Computed values

* pristine molybdenum (110) substrate, surface Mo atom (bonded to H and 10 Mo; level with the adsorbate-free surface's top heavy atom; one of 2 alike) beside reacted PhSH (split into C6H5S (on Mo) and H (on Mo)), adsorbed at an areal density of 0.89/nm²: PBEsol ΔSCF on r²SCAN+rVV10 geometries (remark: its lab check passed, but had no case like this; other products may be lower) core-level Mo 3d5/2 binding energy (from the Fermi level, calibrated to one measured line) 227.73 eV, core-level Mo 3d5/2 binding-energy shift (relative to the substrate's own line) -0.17 eV
* TiSi2 (Fddd), In migration by the vacancy mechanism, on Si's site, paired with a vacancy of Si, axes a < b < c, rich limits set by the pure elements or spontaneous vacancies, ignoring other compounds: PBEsol on r²SCAN geometries (remark: the same calculation in r2SCAN missed its lab check; diffusion in real samples may be far faster) activation energy of diffusion with equilibrium vacancies (Ti-rich) 2.47 eV, activation energy of diffusion with equilibrium vacancies (Si-rich) 3.47 eV
* the gas-phase dissociative electron attachment e⁻ + RhH(PF3)3 → Rh(PF3)3 + H⁻: ωB97M-V//ωB97X-D3(BJ) (remark: not checked against measurements) thermochemical threshold energy at 0 K 2.41 eV
* substrate-free HfO2 film 4 cation layers thick, cut parallel to the (100) plane of the tetragonal P42/nmc crystal, bare slab, Miller indices for a 3.6 × 3.6 × 5.2 Å cell: PBEsol on r²SCAN+rVV10 geometries (remark: not checked against measurements) energy of the crystal that it was cut from relative to the bulk monoclinic (P21/c) phase 134.8 meV per cation